Simulation summary

atomic Ru adsorbed on Ru/Si-terminated CsCl-type RuSi(110) precovered with 12.3 Si per nm², 0.97 nm² surface supercell by rev-vdW-DF2 (remark: the surface itself rearranges) → smallest bond length between Ru of the adsorbate and Si of the surface 2.28 angstrom, d_min(Ru_ads-Ru_surf) 2.87 angstrom